DFT results

crystal & space group & system & functional & result \\
\hline
tetragonal RbLiZnSe$_{2}$ & I$\bar{4}$m2, #119 & neutral vacant Zn site, simulation box of 25 atoms & DFT-r2SCAN & average nearest-neighbor outward relaxation at the defect site 0.239 angstrom; largest displacement magnitude among host-lattice atoms 0.239 angstrom \\
orthorhombic Ni$_{3}$Fe$_{5}$ & Cmmm, #65 & - & DFT-PBEsol & crystallographic density D$_{x}$ 8.714 g/cm³; average nearest-neighbor distance 2.463 angstrom; lattice parameter along the a axis 6.958 angstrom; cell length b 7.149 angstrom; lattice constant c 3.489 angstrom; Fe–neighbour distance averaged over the 12 closest atoms 2.487 angstrom \\